Calculated properties

hybrid DFT (HSE06) predicts that S replacing O (S_O) in C18H12Lu2O14 [P-1] (2i site at (0.25, 0.99, 0.61)) has a transition level above valence band (+1/0) of 0.72 eV and a transition level below conduction band (+1/0) of 3.60 eV.
hybrid DFT (HSE06) predicts that a native O interstitial (O_i) in tetragonal strontium tungstate has a transition level above valence band (+1/0) of 1.11 eV, a transition level below conduction band (+1/0) of 4.94 eV, a transition level above valence band (0/-1) of 3.25 eV, a transition level below conduction band (0/-1) of 2.80 eV, a transition level above valence band (-1/-2) of 3.39 eV and a transition level below conduction band (-1/-2) of 2.66 eV.